SiO2(101) surface in the α-cristobalite phase with a silanol number of 4.9 OH/nm² (single silanols), etch step (*O)3Hf(OH) + HF(g) → (*O)3HfF + H2O(g) (HF replacing OH; Hf in place of the reacting Si atom), A_cell = 1.63 nm² by r2SCAN+rVV10 (remark: the saddle covers only a later part of the step) => zero-point correction to the activation barrier (from the start of the path) -0.02 eV, zero-point correction to the transition-state energy (relative to the separated reactants) 0.13 eV
bare β-Si3N4(0001) surface, reaction HfCl3* → HfCl2* + Cl* (further dissociation; following HfCl4 → HfCl3* + Cl*; the grafted Hf is bonded to three N of the surface), in-plane supercell area 1.50 nm² by r2SCAN+rVV10 => zero-point correction to the activation barrier -0.01 eV, zero-point correction to the reaction energy 0.00 eV
otherwise clean Si(001)-2×1 with an in-plane strain of +1.5%, reaction PH2* → PH* + H* (decomposition of an adsorbed fragment; the group's H moves to a surface Si atom that is two bonds from its site, and its P atom bonds to a surface Si atom that is bonded to its site) at the two atoms of one dimer (Si-PH2 and Si-H), in-plane supercell area 2.44 nm² by r2SCAN+rVV10 (remark: a bare dimer is flat rather than buckled in some state; on this stretched face a flat dimer may be lower) => zero-point correction to the activation barrier -0.11 eV, zero-point correction to the reaction energy 0.00 eV
clean p(2×2)-reconstructed Ge(100) surface with buckled dimers, etch step NF3(g) → F (on 1 Ge) + NF2 (on 1 Ge) (NF3 breaking its N-F bond), 1.28 nm² slab cell by r2SCAN+rVV10 => zero-point correction to the activation barrier (from the adsorbed state) -0.04 eV, zero-point correction to the transition-state energy (relative to the separated reactants) -0.02 eV, zero-point correction to the adsorption energy before reaction 0.02 eV, zero-point correction to the reaction energy (from the separated reactants to the product) -0.01 eV
bare α-Al2O3(0001), etch step SF4(g) → F (on 1 Al) + SF3 (near the surface, with no covalent bond to it), where the SF3 is held as a cation (SF4 breaking its S-F bond), 1.37 nm² cell by r2SCAN+rVV10 => zero-point correction to the activation barrier (from the start of the path) 0.00 eV, zero-point correction to the transition-state energy (relative to the separated reactants) 0.02 eV, zero-point correction to the reaction energy (from the separated reactants to the product) 0.03 eV
Si(001)-(2×1)-Cl surface with the in-plane lattice strained −1.5% from its unstrained value, reaction Ge (second layer) + Si (top layer) → Ge (top layer) + Si (second layer) (direct exchange between the top two layers; the two bonded atoms swap places directly, with no adatom or vacancy to help), in-plane supercell area 2.29 nm² by r2SCAN+rVV10 => zero-point correction to the activation barrier -0.05 eV, zero-point correction to the reaction energy 0.00 eV
fluorinated monoclinic ZrO2(-111), with 18.0 F per nm², etch step *ZrF5 + HF(g) → *ZrF5-F + H (on 1 O) (HF splitting its H-F bond), 1.33 nm² cell by r2SCAN+rVV10 (remark: the surface is metastable, as it has a lower form) => zero-point correction to the activation barrier (from the adsorbed state) 0.01 eV, zero-point correction to the transition-state energy (relative to the separated reactants) 0.09 eV, zero-point correction to the adsorption energy before reaction 0.08 eV
bixbyite In2O3(111) ALD starting surface with 3.4 bridging hydroxyls (OH) per nm², reaction OH* + MeSO3H → O3SMe* + H2O (surface group's replacement), in-plane supercell area 1.78 nm² by r2SCAN+rVV10 (remark: the saddle covers only a later part of the step) => zero-point correction to the activation barrier (from the start of the path) -0.03 eV, zero-point correction to the transition-state energy (relative to the separated reactants) 0.02 eV
otherwise H-covered 4H-SiC(0001), reaction CH3* + H* → CH2* + H2(g) (elimination from an adsorbed fragment; the group's H leaves with the other site's H, and its C atom bonds to that site) at two neighbouring top atoms (Si-CH3 and Si-H), 0.98 nm² cell by r2SCAN+rVV10 => zero-point correction to the activation barrier -0.17 eV, zero-point correction to the reaction energy (to the separated products) -0.25 eV
otherwise H-covered AlN(0001), reaction GaH(g) + NH2* → NH(GaH2)* (insertion in a surface bond) at a surface Al atom, H on three top atoms in four, a neighbouring Al bears H, 1.00 nm² cell by r2SCAN+rVV10 (remark: the surface rearranged as it relaxed) => zero-point correction to the activation barrier (from the adsorbed state) -0.18 eV, zero-point correction to the transition-state energy (relative to the separated reactants) -0.07 eV, zero-point correction to the adsorption energy before reaction 0.11 eV, zero-point correction to the reaction energy (from the separated reactants to the product) 0.00 eV
non-crystalline Si2N2O with functional groups at areal densities of 1.7 nm⁻² (NH2), 3.4 nm⁻² (OH) and 3.4 nm⁻² (NH), etch step (*NH)2(*O)Si(OH) + H2O(g) → (*NH)(*O)Si(OH)2 + *NH2 (H2O breaking the Si-N back bond), Si site with initial bond lengths Si-O 1.62, 1.66 Å and Si-N 1.70, 1.73 Å, breaking the 1.73 Å bond, 1.18 nm² cell by r2SCAN+rVV10 (remark: one patch of a glass that a learned potential made; one site of one small amorphous model; the surface is metastable, as it has a lower form) => zero-point correction to the activation barrier (from the adsorbed state) -0.05 eV, zero-point correction to the transition-state energy (relative to the separated reactants) 0.05 eV, zero-point correction to the adsorption energy before reaction 0.09 eV